Crystal	Symmetry	Method	Result
Ba2Sr6Pd	Fm-3m, cubic	r2SCAN	⟨q_Bader⟩(Ba) 0.44 e; ⟨q_Bader⟩(Sr) 0.30 e; ⟨q_Bader⟩(Pd) -2.69 e
VMn3Ru4	Pmmm	r2SCAN	⟨q_Bader⟩(V) 1.18 e; ⟨q_Bader⟩(Mn) 0.69 e; ⟨q_Bader⟩(Ru) -0.81 e
Hf3CPN	P-3m1, trigonal	r2SCAN	⟨q_Bader⟩(Hf) 1.92 e; ⟨q_Bader⟩(C) -2.16 e; ⟨q_Bader⟩(P) -1.61 e; ⟨q_Bader⟩(N) -2.00 e
LaCeMg2Hg4	R-3m	r2SCAN	⟨q_Bader⟩(La) 1.45 e; ⟨q_Bader⟩(Ce) 1.44 e; ⟨q_Bader⟩(Mg) 1.41 e; ⟨q_Bader⟩(Hg) -1.42 e